Computed values

r2SCAN run on Ti2CN [P4/mmm] finished: bulk modulus = 282 GPa
r2SCAN run on (310)-oriented Co₄N surface [#221] finished: workfunction = 4.46 eV
r2SCAN run on chalcopyrite CuAlTe₂ finished: bulk modulus = 56 GPa
HSE06 run on MoGeAs [#8] finished: ΔH_f = -0.23 eV/atom